Computed values

Hg3Se4Zn in R3m, #160, -1% biaxial strain in the (11-20) plane; PBEsol; V/N 26.9 Å3/atom
Hg3Se2Te2Zn in Cmm2, #35; HSE06; electron effective mass 0.03 m_e
ScY2Ga2N5 in R3m; r2SCAN; E_form -1.15 eV per atom
RuW2AlN4 in P3m1; PBEsol; density of states N(E) averaged over approximately EF ± 0.2 eV 0.535 states/eV per atom; GH 66.14 GPa; Young's modulus (Voigt–Reuss–Hill average) 183.3 GPa; C11 305.2 GPa; C12 208.5 GPa; C13 228.0 GPa
CuZn6Zr2 in P6/mmm, #191; PET-OMAD-S (machine-learned potential); GH 39.73 GPa; Young's modulus (Voigt–Reuss–Hill average) 105.2 GPa; C11 175.7 GPa; C12 81.42 GPa; C13 64.85 GPa; C33 134.2 GPa
Al4GaSb5 in Cm, #8; r2SCAN; static dielectric constant ε0 12.3
Cu2Ti in Fd-3m, #227; HSEsol (remark: doubtful: it includes the strain energy of another functional's geometry); relative energy E_rel (reference: P6/mmm structure) 11.92 meV/atom
TlInSeBr6 in I-4; LDA (remark: doubtful: the cell and its end members may not have kept one structure); energy of mixing ΔE_mix (reference states: Tl2SeBr6 and In2SeBr6, both in space group I4/m) 0.063 meV/atom